We ran GGA-PBE on Zn2SnGeO6 [R3, No. 146] and found that its hole mass (harmonic mean over directions) is 2.453 m_e.
We ran r²SCAN on In2GeSiO7 [Cm, No. 8] (+3.6% equibiaxial strain in (001)) (remark: doubtful) and found that its hole mass (harmonic mean over directions) is 1.667 m_e.
We ran GGA-PBEsol on hafnium(IV) oxide (HfO2) [Pbcn, No. 60] (remark: doubtful) and found that its hole mass (harmonic mean over directions) is 2.936 m_e.
When Mg2SnSiN4 [I-4] is calculated with GGA-PBE, the hole mass (harmonic mean over directions) is 1.061 m_e.
When Li5Cl4Br [I4/mmm, No. 139] is calculated with GGA-PBEsol, the hole mass (harmonic mean over directions) is 0.954 m_e.
When Mo4SeS7 [Cm, No. 8] (+0.75% equibiaxial strain in (001)) is calculated with GFN1-xTB (tight binding) (remark: doubtful: it relaxed to a cell whose proportions differ from the given one's by over 8%), the hole mass (harmonic mean over directions) is 1.247 m_e, the energy relative to the unstrained cell is 0.610 meV/atom and the mean in-plane stress, positive in tension is 0.693 GPa.
We ran GGA-PBE on GeSi7C8 [R3m, No. 160] and found that its hole mass (harmonic mean over directions) is 0.617 m_e.
When ScYAlN3 [P3m1, No. 156] is calculated with optB88-vdW, the hole mass (harmonic mean over directions) is 0.432 m_e, the shear modulus (Hill average) is 117.8 GPa, the Young's modulus (Hill average) is 293.1 GPa, the elastic constant C11 is 354.8 GPa and the elastic constant C12 is 121.4 GPa.
We ran GGA-PBEsol on HfZr2TiO8 [Pm, No. 6] (-2.4% equibiaxial strain in (001)) and found that its hole mass (harmonic mean over directions) is 1.693 m_e, its energy relative to the unstrained cell is 11.25 meV/atom and its mean in-plane stress, positive in tension is -6.783 GPa.
We ran LDA (VWN) on 1T-vanadous chloride [P-3m1, No. 164] (remark: not the ground state; doubtful) and found that its hole mass (harmonic mean over directions) is 5.432 m_e.
We ran LDA on BaSnTi2O6 [P4/mmm, No. 123] (remark: doubtful) and found that its hole mass (harmonic mean over directions) is 0.839 m_e.
When yttrium monoaluminate (YAlO3) [Imma, No. 74] (ε_biax = +2% in the (001) plane, all other strains zero) is calculated with LDA, the hole mass (harmonic mean over directions) is 1.058 m_e.
We ran mBJ on pyrochlore lead pyrotantalate (remark: doubtful) and found that its hole mass (harmonic mean over directions) is 3.167 m_e.
We ran GLLB-SC on W2Mo2Se3Te5 [P3m1, No. 156] and found that its hole mass (harmonic mean over directions) is 0.712 m_e.
We ran GGA-PBE on HfSiC2 [P63mc, No. 186] (-1.6% equibiaxial strain in (0001)) and found that its hole mass (harmonic mean over directions) is 0.272 m_e.
When Zr3GeO8 [Pmmm] (+2% uniaxial strain along [010]) is calculated with r²SCAN, the hole mass (harmonic mean over directions) is 2.145 m_e, the energy relative to the unstrained cell is 5.045 meV/atom and the uniaxial stress, positive in tension is 6.903 GPa.
We ran r²SCAN on In4Ga3P6As [Cm] and found that its hole mass (harmonic mean over directions) is 0.179 m_e.
We ran GGA-PBE on Pb2MnHgO4 [P4/mmm] (remark: doubtful: the gap is so narrow that the bands may be inverted) and found that its hole mass (harmonic mean over directions) is 0.884 m_e.
When Cd2ZnF6 [Immm] (at 6 GPa) is calculated with LDA (remark: doubtful), the hole mass (harmonic mean over directions) is 3.450 m_e.
We ran GGA-PBE on Na3Li2F5 [R-3m, No. 166] (+4.5% uniaxial deformation along [0001], cell otherwise fixed) and found that its hole mass (harmonic mean over directions) is 2.721 m_e.
We ran LDA on trigonal K3NaSe2O8 (+3% [1-100] uniaxial strain) (remark: doubtful) and found that its hole mass (harmonic mean over directions) is 3.959 m_e.
When RbLiO [P63/mmc, No. 194] is calculated with LDA (remark: doubtful), the hole mass (harmonic mean over directions) is 1.533 m_e.
When CuGaSiO4 [Cc, No. 9] (-1.5% equibiaxial strain in (001)) is calculated with optB88-vdW, the hole mass (harmonic mean over directions) is 4.285 m_e.
We ran GGA-PBEsol on K5LiSe3 [P-62m, No. 189] (remark: doubtful) and found that its hole mass (harmonic mean over directions) is 2.434 m_e.